Simulation summary

YPdBC in P4/nmm, (100) face, film thickness 5.6 Å
functional: r²SCAN
work function: 3.81 eV

RhPt2Bi4 in C2/m, (001) face, film thickness 12.1 Å
functional: r²SCAN
work function: 4.26 eV